First-principles data

rev-vdW-DF2 run on incoming O atom adsorbed on Ru(0001) with 5.9 CO per nm² already on the surface, simulation cell of 1.02 nm² in the surface plane finished: shortest O–Ru bond length between adsorbate and surface = 1.99 Å